Calculations on monoclinic CrWN2 in Cm (-2.25% equibiaxial strain in (001)) with PBEsol yield a volume per atom of 9.0 A^3/atom.